Simulation summary

| Compound | Space group | Functional | Bulk modulus [GPa] |
|---|---|---|---|
| SnZr₂S₃Se₃ | P3m1 | MACE-MPA-0+D3(BJ) (machine-learned potential) | 40 |